First-principles data

Ag2CuTaTe4 (space group P-42m) by an optimally tuned hybrid (PBE-based, with a spin-orbit correction) -> computed band gap indirectness (E_dir − E_g) from the optimally tuned hybrid 0.57 eV
AsSe2 (space group C2, no. 5) by r2SCAN -> computed band-gap energy 1.45 eV